First-principles data

r²SCAN+rVV10 on rev-vdW-DF2 geometries gives an ordered monolayer of the sulfonic acid C18H38O3S (R-SO3H → RSO3* + ½ H2, R = octadecyl) on clean Co(0001) single-crystal surface (surface density 3.17 molecules per nm², 1 in each cell) (remark: not checked against measurements; uncertain by about 0.2 μB) a FM slab spin moment difference, coated minus uncoated of 0.6 μB per molecule.